Computed values

When tetragonal Rb2CdSnTe4 (I-42m) is calculated with r2SCAN (remark: without LO-TO splitting), the top zone-centre optical mode is 191 cm⁻¹.